DFT results

formula & symmetry & case & functional & result \\
\hline
Ta2Al3C4 & P63/mmc, #194 & -1% biaxial strain in the (11-20) plane & MACE-MPA-0 (machine-learned potential) & mean atomic volume 11.1 Å3/atom \\
Nb2Se3S & - & sheet, +0.75% biaxial strain in its plane & PET-MAD-S 1.6 (machine-learned potential) & ΔE vs. the undeformed cell 1.311 meV/atom; average in-plane stress (tensile positive) 0.801 N/m \\